Computed values

Ti4C3N (Pm-3m) by GFN1-xTB (tight binding) → volume 9.7 Å³/atom
Zr2W3Ti3Si8 (Pmm2) by PBE → volume 15.8 Å³/atom
CuSn8Sb (C222) by MACE-MPA-0 (machine-learned potential) → volume 27.0 Å³/atom
MnFe2Ni (P4mm) by MEAM (force field) → volume 11.8 Å³/atom